Simulation summary

Task: estimate the PBEsol result for VAgAl2 [P4/mmm, tetragonal].
Answer: C33 172.6 GPa, C44 62.38 GPa, direction-averaged Drude plasma frequency 3.845 eV, basal-plane Drude plasma energy ħω_p 3.955 eV, c-axis unscreened plasma energy 3.612 eV and orientationally averaged ρλ figure of merit 17.13 10⁻¹⁶ Ω m²

Task: estimate the r2SCAN result for Ge2BiInSe5 [Cm, monoclinic].
Answer: ΔEf -0.33 eV per atom

Q: What does HSE06 give for Ba2CoAl [R3m, rhombohedral]?
A: The calculated energy gap is 0.00 eV.

Q: What does SevenNet-0 (machine-learned potential) give for Ga3AlPN3 [Pm, monoclinic] (-1.6% strain applied along the [100] axis)?
A: The strain energy Es is 1.614 meV atom⁻¹ and the uniaxial stress (tension positive) is -2.363 GPa.

Task: estimate the r²SCAN+SOC result for Pd5In [R32].
Answer: ΔEf -0.33 eV per atom

Q: What does MS-B86bl give for MnTiF6 [Fm-3m] (-2% uniaxial strain along [111])?
A: The volume is 16.2 Å^3/atom.

Q: What does PBEsol give for TiRuCuSn [I-4m2]?
A: The ΔEf is -0.27 eV per atom.

Task: estimate the HSE12s+SOC result for Sc2HfCu [P4/mmm, tetragonal].
Answer: bulk modulus B 81 GPa

Q: What does SevenNet-l3i5 (machine-learned potential) give for Ti2Pt2GeSi [P-4m2]?
A: The volume is 17.5 Å^3/atom.

Task: estimate the r²SCAN+D3(BJ) result for Zr2SnS2Se4 [P3m1, trigonal].
Answer: unit-cell edge length a 3.754 angstrom, c-axis lattice parameter 18.24 angstrom, mass per unit volume 5.081 g/cm^3, average nearest-neighbor distance ⟨dNN⟩ 2.640 angstrom, shortest bond length from S to its first coordination sphere 2.565 angstrom and maximum first-shell bond length around sulfur 2.601 angstrom

Task: estimate the GW (G0W0 from r²SCAN) result for lanthanum dititanate (La2Ti2O7) [C2/m, monoclinic].
Answer: calculated Eg^dir 6.168 eV
Measurements on La2Ti2O7 (monoclinic perovskite, P21) find a band gap of 3.8 eV.

Q: What does RS-DDH give for Ba4Si2SeS7 [P1, triclinic]?
A: The calculated energy gap is 4.41 eV.